With r2SCAN with half a core hole, we obtain for an O atom (neighbours Zn at 1.94 Å (which has 4 O), Zn at 2.02 Å (4 O), Zn at 2.13 Å (3 O), In at 2.15 Å (5 O); 2.59 Å from the defect) at an O vacancy (charge 0; the missing O was bonded to 1 In and 3 Zn; nearest metals Zn at 1.5 Å, Zn at 1.6 Å, Zn at 1.6 Å, In at 2.4 Å and Zn at 3.6 Å) in amorphous oxide with a metal composition of In:Ga:Zn = 1:1:4 (remark: such values missed their lab check; a learned potential made the glass) a chemical shift of the O K absorption edge onset vs. the same atom with the defect absent of -0.60 eV and a ΔE_centroid (O K-edge XAS, relative to the same atom without the defect) of -0.14 eV.

With LAK with a full core hole on r2SCAN geometries, we obtain for an O atom (neighbours Ga at 1.87 Å (which has 4 O), Ga at 1.94 Å (3 O), In at 2.21 Å (6 O); 3.27 Å from the defect) at an O vacancy (charge 0; the missing O was bonded to 2 In and 2 Ga; nearest metals Ga at 1.5 Å, Ga at 1.7 Å, In at 2.5 Å, In at 2.7 Å and In at 3.6 Å) in a-In-Ga-O (cation ratio In:Ga = 3:1) (remark: such values missed their lab check; a learned potential made the glass) a chemical shift of the O K absorption edge onset vs. the same atom with the defect absent of -0.27 eV and a ΔE_centroid (O K-edge XAS, relative to the same atom without the defect) of 0.06 eV.

With r2SCAN with half a core hole, we obtain for an O atom (neighbours Ga at 1.77 Å (which has 4 O), Ga at 1.82 Å (3 O); 2.96 Å from the defect) at an O vacancy (charge 0; the missing O was bonded to 3 Ga; nearest metals Ga at 1.5 Å, Ga at 1.5 Å, Ga at 3.4 Å, Ga at 3.7 Å and Ga at 3.7 Å) in a-In-Ga-O (cation ratio In:Ga = 1:5) (remark: such values missed their lab check; a learned potential made the glass; includes a lasting rearrangement of the glass) a chemical shift of the O K absorption edge onset vs. the same atom with the defect absent of -0.71 eV and a ΔE_centroid (O K-edge XAS, relative to the same atom without the defect) of -0.10 eV.

Calculations on an O atom (neighbours Ga at 1.84 Å (which has 4 O), Ga at 1.87 Å (4 O), Ga at 1.97 Å (5 O); 3.14 Å from the defect) at an O vacancy (charge +2; the missing O was bonded to 3 Ga; nearest metals Ga at 1.5 Å, Ga at 2.0 Å, Ga at 2.8 Å, Ga at 3.0 Å and Ga at 3.4 Å) in a-Ga-Zn-O (cation ratio Ga:Zn = 5:1) with r2SCAN with a full core hole (remark: such values missed their lab check; a learned potential made the glass) yield a chemical shift of the O K absorption edge onset vs. the same atom with the defect absent of -0.49 eV and a ΔE_centroid (O K-edge XAS, relative to the same atom without the defect) of 0.26 eV.

Calculations on an O atom (neighbours Ga at 1.86 Å (which has 4 O), Ga at 1.88 Å (4 O), Zn at 2.04 Å (4 O); 3.5 Å from the defect) at an O vacancy (charge 0; the missing O was bonded to 2 Ga and 1 Zn; nearest metals Ga at 1.2 Å, Ga at 1.7 Å, Zn at 2.7 Å, Ga at 3.1 Å and Zn at 3.3 Å) in amorphous Ga-Zn oxide (Ga:Zn = 1:1) with r2SCAN with half a core hole (remark: such values missed their lab check; a learned potential made the glass) yield a chemical shift of the O K absorption edge onset vs. the same atom with the defect absent of -0.70 eV and a ΔE_centroid (O K-edge XAS, relative to the same atom without the defect) of -0.11 eV.

Calculations on an O atom (neighbours Ga at 1.87 Å (which has 4 O), In at 2.00 Å (4 O), In at 2.25 Å (5 O); 2.16 Å from the defect) at an O vacancy (charge +2; the missing O was bonded to 3 In and 1 Ga; nearest metals In at 2.3 Å, Ga at 2.4 Å, In at 2.6 Å, In at 2.8 Å and In at 3.8 Å) in a-In-Ga-O (cation ratio In:Ga = 1:1) with r2SCAN with half a core hole (remark: such values missed their lab check; a learned potential made the glass) yield a chemical shift of the O K absorption edge onset vs. the same atom with the defect absent of -0.44 eV and a ΔE_centroid (O K-edge XAS, relative to the same atom without the defect) of -0.37 eV.

With LAK with a full core hole on r2SCAN geometries, we obtain for an O atom (neighbours Ga at 1.82 Å (which has 5 O), Ga at 1.86 Å (5 O), In at 2.07 Å (5 O); 3.01 Å from the defect) at an O vacancy (charge 0; the missing O was bonded to 1 In and 2 Ga; nearest metals Ga at 1.6 Å, Ga at 1.6 Å, In at 2.3 Å, Ga at 3.5 Å and Ga at 3.8 Å) in amorphous In-Ga-Zn oxide (In:Ga:Zn = 2:3:1) (remark: such values missed their lab check; a learned potential made the glass) a chemical shift of the O K absorption edge onset vs. the same atom with the defect absent of -0.80 eV and a ΔE_centroid (O K-edge XAS, relative to the same atom without the defect) of -0.05 eV.

Calculations on an O atom (neighbours Zn at 1.97 Å (which has 4 O), In at 2.15 Å (4 O), In at 2.22 Å (6 O), In at 2.34 Å (6 O); 2.69 Å from the defect) at an O vacancy (charge +2; the missing O was bonded to 3 In; nearest metals In at 2.0 Å, In at 2.5 Å, In at 3.4 Å, In at 3.5 Å and In at 3.7 Å) in a-In-Zn-O (cation ratio In:Zn = 2:1) with r2SCAN with half a core hole (remark: such values missed their lab check; a learned potential made the glass) yield a chemical shift of the O K absorption edge onset vs. the same atom with the defect absent of -0.88 eV and a ΔE_centroid (O K-edge XAS, relative to the same atom without the defect) of -0.10 eV.

Calculations on an O atom (neighbours In at 2.13 Å (which has 4 O), In at 2.21 Å (5 O), In at 2.38 Å (6 O), In at 2.40 Å (5 O); 2.5 Å from the defect) at an O vacancy (charge +2; the missing O was bonded to 4 In; nearest metals In at 2.3 Å, In at 2.5 Å, In at 2.5 Å, In at 3.1 Å and In at 3.6 Å) in amorphous oxide with a metal composition of In:Ga:Zn = 10:1:1 with r2SCAN with half a core hole (remark: such values missed their lab check; a learned potential made the glass) yield a chemical shift of the O K absorption edge onset vs. the same atom with the defect absent of -0.11 eV and a ΔE_centroid (O K-edge XAS, relative to the same atom without the defect) of -0.44 eV.

With LAK with a full core hole on r2SCAN geometries, we obtain for an O atom (neighbours Ga at 1.81 Å (which has 4 O), Ga at 1.88 Å (5 O), In at 2.10 Å (6 O); 3.44 Å from the defect) at an O vacancy (charge 0; the missing O was bonded to 3 In and 1 Ga; nearest metals In at 1.9 Å, In at 2.1 Å, In at 2.4 Å, Ga at 2.4 Å and Ga at 3.7 Å) in amorphous oxide with a metal composition of In:Ga:Zn = 3:2:1 (remark: such values missed their lab check; a learned potential made the glass; it may ionize in a larger cell) a chemical shift of the O K absorption edge onset vs. the same atom with the defect absent of -0.10 eV and a ΔE_centroid (O K-edge XAS, relative to the same atom without the defect) of 0.11 eV.

Calculations on an O atom (neighbours Ga at 1.91 Å (which has 4 O), Ga at 1.97 Å (5 O), In at 2.23 Å (5 O), In at 2.26 Å (5 O); 2.9 Å from the defect) at an O vacancy (charge +2; the missing O was bonded to 2 In and 1 Ga; nearest metals Ga at 1.8 Å, In at 2.5 Å, In at 2.6 Å, In at 2.9 Å and In at 3.4 Å) in amorphous In-Ga oxide (In:Ga = 2:1) with r2SCAN with half a core hole (remark: such values missed their lab check; a learned potential made the glass; includes a lasting rearrangement of the glass) yield a chemical shift of the O K absorption edge onset vs. the same atom with the defect absent of -0.23 eV and a ΔE_centroid (O K-edge XAS, relative to the same atom without the defect) of 0.10 eV.

With r2SCAN with a full core hole, we obtain for an O atom (neighbours Zn at 1.90 Å (which has 3 O), Zn at 2.01 Å (4 O), Zn at 2.02 Å (4 O), Zn at 2.04 Å (4 O); 2.41 Å from the defect) at an O vacancy (charge +2; the missing O was bonded to 4 Zn; nearest metals Zn at 1.9 Å, Zn at 2.1 Å, Zn at 2.4 Å, Zn at 2.9 Å and Zn at 2.9 Å) in a-In-Zn-O (cation ratio In:Zn = 1:3) (remark: such values missed their lab check; a learned potential made the glass) a chemical shift of the O K absorption edge onset vs. the same atom with the defect absent of 0.06 eV and a ΔE_centroid (O K-edge XAS, relative to the same atom without the defect) of -0.09 eV.

Calculations on an O atom (neighbours Ga at 1.83 Å (which has 4 O), Zn at 1.92 Å (4 O), Zn at 1.92 Å (4 O); 3.45 Å from the defect) at an O vacancy (charge +2; the missing O was bonded to 4 Zn; nearest metals Zn at 2.2 Å, Zn at 2.5 Å, Zn at 2.6 Å, Ga at 3.3 Å and Ga at 3.6 Å) in amorphous oxide with a metal composition of In:Ga:Zn = 1:1:2 with r2SCAN with half a core hole (remark: such values missed their lab check; a learned potential made the glass) yield a chemical shift of the O K absorption edge onset vs. the same atom with the defect absent of -0.68 eV and a ΔE_centroid (O K-edge XAS, relative to the same atom without the defect) of 0.17 eV.

With LAK with a full core hole on r2SCAN geometries, we obtain for an O atom (neighbours In at 2.11 Å (which has 6 O), In at 2.13 Å (6 O), In at 2.20 Å (5 O), In at 2.35 Å (6 O); 2.3 Å from the defect) at an O vacancy (charge +2; the missing O was bonded to 4 In; nearest metals In at 2.1 Å, In at 2.3 Å, In at 2.6 Å, In at 2.7 Å and In at 3.3 Å) in In2O3 with an amorphous structure (remark: such values missed their lab check; a learned potential made the glass) a chemical shift of the O K absorption edge onset vs. the same atom with the defect absent of -0.08 eV and a ΔE_centroid (O K-edge XAS, relative to the same atom without the defect) of 0.18 eV.

Calculations on an O atom (of a hydroxyl; neighbours Ga at 1.89 Å (which has 5 O), Zn at 2.00 Å (4 O); H at 0.976 Å; 0.98 Å from the defect) at interstitial H (charge +1; as a hydroxyl; nearest metals Ga at 2.4 Å, Zn at 2.6 Å, Ga at 2.7 Å, Ga at 3.3 Å and In at 3.4 Å) in amorphous oxide with a metal composition of In:Ga:Zn = 1:2:1 with r2SCAN with a full core hole (remark: such values missed their lab check; a learned potential made the glass) yield a chemical shift of the O K absorption edge onset vs. the same atom with the defect absent of 2.44 eV and a ΔE_centroid (O K-edge XAS, relative to the same atom without the defect) of 1.01 eV.

With r2SCAN with half a core hole, we obtain for an O atom (neighbours Zn at 1.98 Å (which has 4 O), In at 2.19 Å (5 O), In at 2.30 Å (4 O), In at 2.34 Å (6 O); 3.65 Å from the defect) at an O vacancy (charge 0; the missing O was bonded to 2 In and 2 Zn; nearest metals Zn at 1.5 Å, In at 1.9 Å, In at 2.0 Å, Zn at 2.9 Å and Zn at 3.5 Å) in amorphous oxide with a metal composition of In:Ga:Zn = 5:1:3 (remark: such values missed their lab check; a learned potential made the glass; the structure isn't a minimum in HSE06) a chemical shift of the O K absorption edge onset vs. the same atom with the defect absent of -0.32 eV and a ΔE_centroid (O K-edge XAS, relative to the same atom without the defect) of 0.03 eV.

With r2SCAN with a full core hole, we obtain for an O atom (neighbours Ga at 1.89 Å (which has 4 O), Ga at 1.91 Å (4 O), Ga at 1.96 Å (5 O); 2.47 Å from the defect) at an O vacancy (charge +2; the missing O was bonded to 3 Ga; nearest metals Ga at 2.2 Å, Ga at 2.2 Å, Ga at 2.8 Å, Ga at 3.3 Å and Zn at 3.4 Å) in a-Ga-Zn-O (cation ratio Ga:Zn = 2:1) (remark: such values missed their lab check; a learned potential made the glass; includes a lasting rearrangement of the glass) a chemical shift of the O K absorption edge onset vs. the same atom with the defect absent of -0.27 eV and a ΔE_centroid (O K-edge XAS, relative to the same atom without the defect) of -0.12 eV.

Calculations on the O atom (of those within 4 Å) whose 1s level changes most at an O vacancy (charge +2) in amorphous oxide with a metal composition of In:Ga:Zn = 1:3:2 with r2SCAN with half a core hole (remark: such values missed their lab check; a learned potential made the glass; some sites include a lasting rearrangement of the glass) yield a ΔE_onset at the O K absorption edge (same atom, with defect minus without), mean over the 5 sites with 1 In + 2 Ga coordination of -0.47 eV, an averaged shift in the absorption threshold energy of the O K edge relative to the same atom without the defect, 6 sites bonded to 1 In, 2 Ga and 1 Zn of 0.17 eV, an averaged shift in the absorption threshold energy of the O K edge relative to the same atom without the defect, 3 sites bonded to 1 In, 1 Ga and 1 Zn of -0.70 eV and an averaged shift in the absorption threshold energy of the O K edge relative to the same atom without the defect, 3 sites bonded to 1 In, 1 Ga and 2 Zn of -0.02 eV.

Calculations on an O atom (of a hydroxyl; neighbours Ga at 1.88 Å (which has 4 O), Zn at 2.15 Å (5 O), In at 2.32 Å (6 O); H at 1.023 Å; 1.02 Å from the defect) at interstitial H (charge +1; as a hydroxyl; nearest metals In at 2.5 Å, Ga at 2.6 Å, Zn at 2.6 Å, In at 2.6 Å and In at 2.7 Å) in amorphous oxide with a metal composition of In:Ga:Zn = 3:1:1 with LAK with a full core hole on r2SCAN geometries (remark: such values missed their lab check; a learned potential made the glass) yield a chemical shift of the O K absorption edge onset vs. the same atom with the defect absent of 2.02 eV and a ΔE_centroid (O K-edge XAS, relative to the same atom without the defect) of 1.63 eV.

Calculations on an O atom (of a hydroxyl; neighbours Zn at 2.05 Å (which has 4 O), Zn at 2.23 Å (4 O), In at 2.29 Å (6 O), Zn at 2.44 Å (5 O); H at 0.972 Å; 0.97 Å from the defect) at interstitial H (charge +1; as a hydroxyl; nearest metals Zn at 2.4 Å, Zn at 2.6 Å, Zn at 2.6 Å, In at 2.7 Å and Zn at 2.8 Å) in a-In-Zn-O (cation ratio In:Zn = 1:2) with LAK with a full core hole on r2SCAN geometries (remark: such values missed their lab check; a learned potential made the glass) yield a chemical shift of the O K absorption edge onset vs. the same atom with the defect absent of 2.04 eV and a ΔE_centroid (O K-edge XAS, relative to the same atom without the defect) of 0.81 eV.